DFT results

compound	symmetry	method	distance between the nearest nickel and copper atoms [Å]	distance between the nearest nickel and antimony atoms [Å]
CuNiSb2	P-3m1, trigonal	r²SCAN	2.55	2.61